DFT results

Compound; Space group; Theory; Shortest distance from Ti to its first shell of neighbours [Å]; Longest distance from Ti to its first shell of neighbours [Å]
Ti2HgCl4; C2/m; r2SCAN+D3(BJ); 2.431; 2.778
HfTiTe4; P2/m; r2SCAN+D3(BJ); 2.786; 2.798
monoclinic Ti4MoWC4; Pm; r2SCAN meta-GGA; 2.090; 2.188
monoclinic ZrTiTe4; P2/m; r2SCAN+D3(BJ); 2.786; 2.798
MgLa2TiO6; C2/m; r2SCAN meta-GGA; 1.954; 1.962